Calculated properties

Nb (Im3̄m), self-supporting film (orientation (110), thickness 1.17 nm), slab of 5 atomic layers, ordered F adlayer (6.4 atoms/nm²) on the top surface by PBEsol on rescaled r2SCAN geometries (remark: this method missed its lab check on elements' work functions) => average work function of the top and bottom surfaces 4.56 eV
MoSi₂ (I4/mmm), self-supporting film (orientation (110), thickness 2.27 nm), 10-atomic-layer-thick film by PBEsol on rescaled r2SCAN geometries (remark: this method missed its lab check on elements' work functions) => Φ 4.22 eV